Task: estimate the WC result for trigonal LuCu₂As₂ [P3̄m1].
Answer: calculated E_gap 0.00 eV

Q: What does BLYP give for monoclinic RbNaCdTe₂ [Cm]?
A: The calculated E_gap is 1.29 eV.